Calculated properties

DFT (r2SCAN) gives interstitial Br in tetragonal AlTiN₂ (I4₁/amd, No. 141) (most stable site, Br takes a site of N and pushes that atom out, Br next to 3 Al and 3 Ti and 8 N, host N displaced off the lattice sites) a shortest Br-Al distance of 2.31 Å, a shortest Br-Ti distance of 2.36 Å, a shortest Br-N distance of 2.82 Å and a distance of Br from the nearest ideal N site (a vacated one) of 0.09 Å.